Simulation summary

Task: estimate the r2SCAN result for Cu₂O (space group Fd3̄m).
Answer: energy relative to the Pn-3m structure 214.7 meV/atom